## zinc metagermanate (#51)
hybrid DFT (HSE06) results
calculated band gap: 2.92 eV

## ZnAuY₂ (#6)
vdW-DF-cx results
remark: doubtful: it includes the strain energy of another functional's geometry
energy of formation: -0.62 eV per atom

## KScTe₂ (#113)
AM05 results
lowest optical phonon at the zone centre (negative if imaginary): -91.12 cm⁻¹

## LuNa₃I₆ (#146)
DFT (r2SCAN) results
energy of formation: -1.64 eV per atom

## Co2FePd5 (I4/mmm)
HSEsol results
volume: 13.8 Å³ per atom

## K6OTe2 (P-3m1)
DFT (r2SCAN) results
remark: without LO-TO splitting
top optical phonon: 295 cm⁻¹

## CuNiZrSi₂ (#119)
hybrid DFT (HSE06) results
calculated band gap: 0.00 eV

## GaHg₂AgS₄ (#121)
PET-OMat-S (machine-learned potential) results
volume: 24.5 Å³ per atom